Simulation summary

formula & symmetry & method & formation energy [eV per atom] \\
\hline
LiLuO2 & I41/amd, no. 141 & HSE06 & -3.02 \\